## hexagonal LaNiCd (P-62m), with the lattice vectors of LaNiIn
r2SCAN results
average nearest-neighbor distance: 2.881 Å
average nearest-neighbor distance at the 12-coordinate Cd site: 3.147 Å

## rhombohedral Mg4PdZn2 (R-3m), with the lattice vectors of Mg4PdAu2
r2SCAN results
average nearest-neighbor distance: 2.738 Å
average nearest-neighbor distance at the 11-coordinate Zn site: 2.872 Å

## orthorhombic RuNi3Cu4 (Cmm2), +3.38% shear, axes [010] and [100]
PBEsol results
average nearest-neighbor distance: 2.451 Å
d_min(Ru–first shell): 2.425 Å
longest center-to-vertex distance in the Ru coordination polyhedron: 2.616 Å

## TiSHBr (R3m), on the lattice of TiSHCl
HSE06+D3 results
average nearest-neighbor distance: 2.184 Å
average nearest-neighbor distance at the 6-coordinate Br site: 2.603 Å

## cubic TaRhCoZn (F-43m), ε_biax = +3.6% in the (110) plane, all other strains zero
PBEsol results
average nearest-neighbor distance: 2.626 Å
d_min(Rh–first shell): 2.639 Å
longest center-to-vertex distance in the Rh coordination polyhedron: 2.685 Å

## rhombohedral YAgSTe (R-3m), with the lattice vectors of YAuSTe
r2SCAN+rVV10 results
average nearest-neighbor distance: 2.674 Å
average nearest-neighbor distance at the 4-coordinate Ag site: 2.672 Å

## trigonal Ti4W5 (P-3m1), ε_biax = +2% in the (10-10) plane, all other strains zero
r2SCAN results
average nearest-neighbor distance: 2.642 Å
d_min(Ti–first shell): 2.636 Å
longest center-to-vertex distance in the Ti coordination polyhedron: 3.223 Å

## orthorhombic TiSnTe4 (Cmc21), with the lattice vectors of HfSnTe4
r2SCAN+rVV10 results
average nearest-neighbor distance: 2.816 Å
average nearest-neighbor distance at the 8-coordinate Ti site: 2.945 Å